formula	symmetry	system	theory	remark	result
clean copper (111) surface	-	reaction SiH3(nBu) → C4H11Si* + H* (by C-H scission; SiH3(nBu) = butylsilane), cell footprint 0.88 nm², gas pressure set to 10 Pa	transition-state theory on rev-vdW-DF2//r²SCAN+rVV10	this method missed its lab check on sticking probabilities; assumes that the H is carried off; with estimated vibrations	log10 of the net turnover frequency in s⁻¹ at 150 °C, neglecting competing reactions -8.4; log10 of the net turnover frequency in s⁻¹ at 250 °C, neglecting competing reactions -7.0; log10 of the net turnover frequency in s⁻¹ at 350 °C, neglecting competing reactions -6.1; log10 of the net turnover frequency in s⁻¹ at 450 °C, neglecting competing reactions -5.3
elementary step RuO$_{3}$(OH)* + * → RuO$_{4}$* + H* on Ru(10-11)	-	-	harmonic transition-state theory on r²SCAN+rVV10//rev-vdW-DF2	the same calculation in rev-vdW-DF2 missed its lab check on barriers; the barrier may be far too high, as the path may not begin at the reactant's lowest pose	log10 of the site-normalized backward rate constant in s⁻¹ at unit coverages, 300 °C -0.5
Li-Hf co-doped wurtzite AlN with 4.17% Li and 8.33% Hf on the cation sites	-	zero pressure, one Al$_{42}$Hf$_{4}$Li$_{2}$N$_{48}$ SQS	r²SCAN+rVV10	this method missed its lab check	k$_{t}$^2 10.3 %
SiH3(NMe2) adsorbed on bare In0.5Ga0.5As(110)	-	coverage 0.69 per nm², intact	rev-vdW-DF2//r²SCAN+rVV10	the same calculation in r2SCAN+rVV10 missed its lab check; the alloy is an ordered stand-in	adsorption energy, negative when adsorption is favourable -0.79 eV
hydroxylated m-HfO$_{2}$(-111) with singly coordinated and bridging OH at 2.3 and 2.3 per nm² respectively, after HCl adsorption of 6.1 per nm²	-	1.31 nm² supercell	r²SCAN+rVV10	-	mean Bader charge before modification of surface Hf bonded to 1 Cl of the added atoms 2.71 e; mean Bader charge of surface Hf bonded to 1 added Cl, after modification 2.71 e; average initial length of the Hf–O back bonds left unbroken by the modification, for surface Hf atoms that bond to 1 added Cl 2.117 angstrom; avg. Hf-O back bond length, modified surface, intact bonds, surface Hf with 1 added Cl 2.142 angstrom
molybdenum monocarbide	P-6m2, hexagonal	neutral vacancy on the C sublattice ($\mathrm{V_{C}}$), C chemical potential set to that of the pure element	r2SCAN	not checked against measurements	defect formation enthalpy ΔH$_{f}$ 2.0 eV
isolated Ba⁰–Ta⁰ atom pair	-	ΔE = E$_{pair}$ − ΣE_atom, lowest electronic state identified	scalar-relativistic CCSD(T)	not checked against measurements	interaction energy ΔE$_{int}$ at 0.4 Å 8609.3 eV; interaction energy ΔE$_{int}$ at 0.7 Å 1343.0 eV; interaction energy ΔE$_{int}$ at 0.8 Å 798.8 eV; interaction energy ΔE$_{int}$ at 0.9 Å 496.6 eV; interaction energy ΔE$_{int}$ at 1 Å 318.0 eV; interaction energy ΔE$_{int}$ at 1.1 Å 206.8 eV
rutile TiO$_{2}$ with 1 Ti replaced by Ge in a supercell of 8 formula units	-	at zero stress	LDA	not checked against measurements	energy with respect to 0.875 rutile TiO$_{2}$ + 0.125 rutile GeO$_{2}$ 30.3 meV per formula unit
p(2×2)-O/Ir(111) (0.25 ML, fcc hollow)	-	N atom (bonded to 2 H and C, and to Ir of the surface) of intact adsorbed aniline, surface coverage 0.98 nm⁻²	PBEsol ΔSCF on r²SCAN+rVV10 geometries	its lab check passed, but had no case like this; a bond of the surface opens	binding energy of the N 1s photoemission line (zero at the Fermi level, calibrated using one measured line) 400.36 eV
gas-phase dissociative ionization e⁻ + HfMe(NMe2) → Hf(NMe2)⁺ + CH3 + 2 e⁻	-	-	ωB97M-V//ωB97X-D3(BJ)	not checked against measurements; the spin-orbit correction may lower a closed shell slightly too much	thermochemical onset at 0 K 8.92 eV
NH$_{3}$ precursor or reactant on a fluorinated hexagonal wurtzite ZnO(10-10) surface with 11.9 fluorine atoms per nm²	-	non-dissociative adsorption, θ = 0.75 nm⁻²	RPA+rSE@PBEsol//r²SCAN+rVV10	not checked against measurements; the surface is metastable, as it has a lower form; a bond of the surface opens	adsorption energy, negative when adsorption is favourable -1.24 eV
the gas-phase reaction SbCl2(NCO) → SbCl2 + NCO	-	-	CCSD(T)//PBE0-D3(BJ)	not checked against measurements	bond dissociation enthalpy at 298 K 324.5 kJ mol⁻¹
reaction cyclo[CH2CH2CH2CHCHCH]* → chd* + H* on Si-terminated Mo5Si3(110)	-	chd: 1,3-cyclohexadiene	harmonic transition-state theory on optB88-vdW//rev-vdW-DF2	the same calculation in rev-vdW-DF2 missed its lab check on barriers	base-10 logarithm of the forward reaction rate constant in s⁻¹ at 200 °C 6.7; base-10 logarithm of the forward reaction rate constant in s⁻¹ at 300 °C 7.8; base-10 logarithm of the forward reaction rate constant in s⁻¹ at 400 °C 8.6; log10 of the site-normalized backward rate constant in s⁻¹ at unit coverages, 300 °C 4.1
wurtzite Al0.83Sc0.17N with In on 8.33% of the cation sites	-	stress-free, one quasi-random Al36Sc8In4N48 cell, uniform polarization reversal through the layered hexagonal structure	HSE06 on r²SCAN+rVV10 geometries	not checked against measurements	ΔE$_{sw}$ (switching barrier) 183.6 meV per formula unit
gas-phase fragmentation of the WCl$_{2}$⁻ anion to WCl⁻ and atomic chlorine	-	-	ωB97M-V//ωB97X-D3(BJ)	not checked against measurements; a ground state's spin is unsure	dissociation energy D_0 5.02 eV
gaseous CH3CH(CH3)CH(CH3)CH3	-	-	PBE0-D3(BJ)	-	static dipole moment 0.15 D; highest occupied molecular orbital energy -8.58 eV; theoretical ε$_{LUMO}$ − ε$_{HOMO}$ 8.41 eV; vibrational zero-point energy 494.6 kJ mol⁻¹; standard-state entropy at 298 K 357 J/(mol K)